cubic platinum dialuminide (Fm-3m), one S atom captured by the Al monovacancy
functional: RPBE on rescaled r2SCAN geometries
remark: not checked against measurements; the lowest interstitial has a host atom off its site, which may take a high barrier to reach; in the undisturbed crystal it would dissolve less, bind to vacancies much more strongly and perhaps move faster
log₁₀ cv for 50% S trapping at 100 °C (cv in vacancies per host atom): -8.3
log₁₀ cv for 50% S trapping at 400 °C (cv in vacancies per host atom): -4.4
log₁₀ cv for 50% S trapping at 800 °C (cv in vacancies per host atom): -2.7

hexagonal tantalum nitride (P-6m2), one S atom captured by the N monovacancy
functional: r2SCAN+rVV10 on rescaled r2SCAN geometries
remark: not checked against measurements; the small cell strains the interstitial, raising its energy
log₁₀ cv for 50% S trapping at 100 °C (cv in vacancies per host atom): -122.3
log₁₀ cv for 50% S trapping at 400 °C (cv in vacancies per host atom): -67.6
log₁₀ cv for 50% S trapping at 800 °C (cv in vacancies per host atom): -42.2

cubic rhodium aluminide (Pm-3m), one S atom captured by the Rh monovacancy
functional: RPBE on rescaled r2SCAN geometries
remark: not checked against measurements; the small cell strains the interstitial, raising its energy
log₁₀ cv for 50% S trapping at 100 °C (cv in vacancies per host atom): -45.6
log₁₀ cv for 50% S trapping at 400 °C (cv in vacancies per host atom): -25.7
log₁₀ cv for 50% S trapping at 800 °C (cv in vacancies per host atom): -16.5

Ni3Al (Pm-3m), S trapped at a vacancy of Al
functional: DFT-r2SCAN
remark: not checked against measurements; run without spin, though r2SCAN would give the crystal moments
log₁₀ cv for 50% S trapping at 100 °C (cv in vacancies per host atom): -43.3
log₁₀ cv for 50% S trapping at 400 °C (cv in vacancies per host atom): -25.2
log₁₀ cv for 50% S trapping at 800 °C (cv in vacancies per host atom): -16.8